transition-state theory on RPBE with r2SCAN+rVV10's prefactor run on Mo adatom on Cu(110) (remark: the same calculation in r2SCAN+rVV10 missed its lab check on barriers; the adatom is metastable, as it's lower once it enters or rearranges the surface; functionals disagree on its spin; the prefactor is assumed, and may be tenfold off) finished: exchange rate per path with a surface atom at 25 °C = 3e+09 s⁻¹, exchange rate per path with a surface atom at 100 °C = 1.1e+10 s⁻¹, exchange rate per path with a surface atom at 250 °C = 4.4e+10 s⁻¹
transition-state theory on r2SCAN+rVV10 with PBEsol's prefactor run on isolated Cu adatom on Mo(110) with 25% Co in the top layer (remark: not checked against measurements; the added element's arrangement is assumed; the prefactor is assumed, and may be tenfold off) finished: exchange rate per path with a surface atom at 25 °C = 2.5e-11 s⁻¹, exchange rate per path with a surface atom at 100 °C = 1.1e-06 s⁻¹, exchange rate per path with a surface atom at 250 °C = 0.20 s⁻¹, exchange rate per path with a surface atom at 400 °C = 170 s⁻¹